A C atom (in C2H6AlO; bonded to 3 H and O) of the adsorbed product of the step O-AlMe2* + N2O → O-AlMe(OMe)* + N2 (earlier: AlMe3 monomer binds at O-H and loses Me as CH4) on α-cristobalite SiO2(101) surface with 4.9 single silanol groups per nm² (surface coverage 0.61 nm⁻²) was studied in r2SCAN ΔSCF on r2SCAN+rVV10 geometries (remark: its lab check passed, but had no case like this; the product may have lower forms), where its C 1s binding energy (referenced to the vacuum level of the adsorbate-free surface, calibrated to one measured line) equals 291.87 eV.
Within r2SCAN ΔSCF on r2SCAN+rVV10 geometries, a C atom (bonded to 3 H and Al, and to Hf of the surface) of intact adsorbed AlMe2(OiPr) on bare monoclinic HfO2(-111) (coverage 0.76 per nm²) (remark: its lab check passed, but had no case like this) is found to have a C 1s binding energy (referenced to the vacuum level of the adsorbate-free surface, calibrated to one measured line) of 288.75 eV.
Within HSE06 ΔSCF on r2SCAN+rVV10 geometries, a C atom (in C8H20N2Ti; bonded to 2 H, N and C; one of 4 alike) of the adsorbed product of the step O-H* + O-Ti(NEt2)3* → (O)2Ti(NEt2)2* + HNEt2 (earlier: Ti(NEt2)4 binds at O-H and loses NEt2 as HNEt2) on TiO2(001) (anatase, hydroxylated, terminal OH at 4.7 nm⁻²) (surface coverage 0.78 nm⁻²) (remark: its lab check passed, but had no case like this; the real surface's full reconstruction is left out; the product may have lower forms) is found to have a C 1s binding energy (referenced to the vacuum level of the adsorbate-free surface, calibrated to one measured line) of 291.05 eV.
Within HSE06 ΔSCF on r2SCAN+rVV10 geometries, a C atom (in C16H41N4Ta; bonded to 2 H, N and C; one of 6 alike) of reacted Ta(NtBu)(NEt2)3 (turned into C16H41N4Ta (with H2 from the slab, on O)) on amorphous Al2O3 with a surface OH density of 7.2 nm⁻² (surface coverage 0.45 nm⁻²) (remark: its lab check passed, but had no case like this; one small patch, and a learned potential made the glass; the surface is metastable, as it has a lower form; other products may be lower) is found to have a C 1s binding energy (referenced to the vacuum level of the adsorbate-free surface, calibrated to one measured line) of 290.88 eV.
A C atom (in a molecule with no bond to the surface; bonded to 3 H and N; one of 4 alike) of intact adsorbed SiMe2(NMe2)2 on a-Si3N4 surface at coverages of 4.3 nm⁻² for NH2 and 4.3 nm⁻² for NH (surface coverage 0.86 nm⁻²) was studied in r2SCAN ΔSCF on r2SCAN+rVV10 geometries (remark: its lab check passed, but had no case like this; one small patch, and a learned potential made the glass; the surface is metastable, as it has a lower form), where its C 1s binding energy (referenced to the vacuum level of the adsorbate-free surface, calibrated to one measured line) equals 290.03 eV.
A C atom (in C2H5Zn; bonded to 2 H, C and Zn) of reacted ZnEt2 (split into C2H5Zn (on Ge and O) and C2H5 (on Si)) on Si0.5Ge0.5(100), with OH on each dimer's Si and H on its Ge, on alternate sides of the row (coverage 0.82 per nm²) was studied in HSE06 ΔSCF on r2SCAN+rVV10 geometries (remark: its lab check passed, but had no case like this; one random arrangement of the alloy; other products may be lower), where its C 1s binding energy (referenced to the vacuum level of the adsorbate-free surface, calibrated to one measured line) equals 288.30 eV.